rev-vdW-DF2 run on MoO2F2* + Zn* -> MoO2F* + ZnF* on Mo (110) (remark: this method missed its lab check; the saddle is only one stage's, and another may be higher; a lower path, on which other bonds change too, may exist; the barrier may be too low, as DFT didn't follow the whole path; DFT didn't follow the whole path) finished: activation barrier from the separately adsorbed reactants = 0.92 eV
r2SCAN+rVV10//rev-vdW-DF2 run on reaction Ru(CH2CHCH2)2(cod)* + O* → Ru(CH2CHCH2)(CH2CHCH)(cod)* + OH* on Ru(0001), cod: 1,5-cyclooctadiene (remark: the same calculation in rev-vdW-DF2 missed its lab check; a lower path, on which other bonds change too, may exist) finished: activation barrier from the separately adsorbed reactants = 1.33 eV
r2SCAN+rVV10//rev-vdW-DF2 run on the reaction HI* + O* → OH* + I* on Rh(111) (remark: the same calculation in rev-vdW-DF2 missed its lab check; a lower minimum lies just before the saddle; the slab's lower magnetic state isn't used; the top lies below the separated reactants or products) finished: activation barrier from the separately adsorbed reactants = -0.09 eV